Simulation summary

Calculations on the reaction O-H* + SiHCl3 → O-SiCl3* + H2 (first ligand exchange) on a-SiO$_2$ at a surface coverage of 4.1 OH/nm² (in-plane supercell area of 1.45 nm²) with transition-state theory on HSE06-D3(BJ)//r2SCAN+rVV10 (remark: r2SCAN+rVV10 missed its lab check on barriers; one patch of a glass that a learned potential made) yield a log10 of the rate constant (s⁻¹) for reaction from the adsorbed state at 300 °C of 0.1 and a log10 of the rate constant (s⁻¹) for reaction from the adsorbed state at 400 °C of 1.7. Calculations on a shorted capacitor of polar (Pca21) Hf0.5Zr0.5O2 (001) between Mo(110) electrodes (8 cation planes thick, ordered alloy, bcc Mo strained to fit the film, abrupt single-domain model, polarization counted from cubic fluorite, with 1/2 O removed and 1/2 N added for each outermost cation at its top interface) with TASK on r2SCAN+rVV10 geometries (remark: not checked against measurements) yield a change in mean electron barrier of both interfaces on polarization reversal (P$_{up}$ − P$_{down}$) of 0.01 eV.